DFT results

At the DFT (r2SCAN) level, the Al₂CNV₄(0001) surface (P3̄m1) shows a surface formation energy of 2.6 J m⁻².
At the r²SCAN+rVV10 level, InSbSe (Pnma) shows a ΔE_f of -0.4 eV atom⁻¹.
According to r²SCAN with independent particles and HSE06's gap, where absorption reaches 1 per μm, Al₄C₄Si (Pnma) (gap: HSE06, wavelength: 589, thickness: 500) (remark: 1.45 eV above the gap) has a threshold energy hν for an absorption coefficient of 1 per micron of 3.49 eV.
According to DFT (r2SCAN), the Ga₄Mn(121) surface (Pnnm) has an E_vac − E_F of 4.3 eV.
According to r²SCAN+rVV10, the Ba₂O₇Sb₂(110) surface (Imma) has a surface formation energy of 1.1 J m⁻².
According to derived from the RPA on the volume (on r²SCAN's orbitals), YCu4Al2 (I4/mmm) has a mass density ρ within the random phase approximation (RPA) of 6.30 g/cc.
At the r²SCAN+DMFT at 600 K with a fixed double counting level, Al₃Fe₄Si (I4/mmm) (double counting: fixed, bands: r2scan, kelvin: 600) shows a smaller of the magnetic-ion shares of the valence and conduction band edge states in DMFT, taken as 0 when no gap exists or a wide band sets it of 0.00 % and an average long-lived magnetic moment of the Fe atoms from DMFT of 0.35 Bohr magnetons.
According to the RPA on formation and cohesion (on r²SCAN's orbitals), tetragonal CaO₃Ti has an atomisation energy per atom within the random phase approximation (RPA) of 6.06 eV atom⁻¹.
At the r²SCAN+U level, MgMo₂O₄ (Fd3̄m) shows a max. atomic moment of 1.75 Bohr magnetons, a saturation magnetic polarisation J_s of 0.00 T and a ferromagnetic stabilization energy relative to the lowest competing magnetic order of -217.4 meV per magnetic atom.
According to PBEsol+DMFT at 600 K with U = 10 eV, paramagnetic, MgMnO₆Ti₂ (R3) (u: 10.0, double counting: following, bands: pbesol, kelvin: 600) has a PM-state E_gap (DMFT) of 3.12 eV, a largest screened local moment along one axis from paramagnetic DMFT of 4.84 Bohr magnetons and a maximum instantaneous local moment along a single axis (DMFT) of 4.86 Bohr magnetons.
According to r²SCAN+rVV10, AlO₉P₃ (Cc) has a G of 66 GPa and a Young modulus of 154 GPa.
According to DFT (r2SCAN), the CsCl-type BrK(211) surface has a surface formation energy of 0.2 J m⁻².